compound  space group  case  theory  remark  result  experiment
2H-PbI₂  P-3m1, no. 164  neutral vacant I site (Va_I), biaxially strained by -3% in the (0001) plane, cell of 27 atoms  rev-vdW-DF2  -  net spin moment of the cell 0.995 μB; largest spin moment on one atom 0.091 μB  -
Sn3S4Se2  C2/m  sheet, 2 layers  PBE0@PBE  -  electron affinity 4.72 eV  -
GaIn₂Te₂Se  P3m1, no. 156  -  DFT (r2SCAN)  -  calculated band gap 0.00 eV  -
rutile HfO₂  P4₂/mnm, no. 136  -  DFT (LDA)  -  calculated band gap 3.78 eV  HfO2 (phase not stated): band gap 5.8 eV (approximate)
Zn2STe  P3m1  -  DFT-PBEsol  -  lattice constant a 4.049 Å; lattice constant c 13.23 Å  -
yttrium ruthenium silicide YRu₂Si₂  I4/mmm, no. 139  -  AM05  -  density of states within about 0.4 eV of the Fermi level 0.508 states/eV per atom  -
ordered Ge₀.₂₅Si₀.₇₅  P2/m, no. 10  -  DFT (r2SCAN)  doubtful: it includes the strain energy of another functional's geometry  formation energy 0.02 eV per atom  -
ordered In₀.₅Al₀.₅N  R3m, no. 160  Pb atom occupying an Al lattice site (Pb_Al), 1 out of 7  r2SCAN+D3(BJ)  doubtful  net spin moment of the cell 0.926 μB  -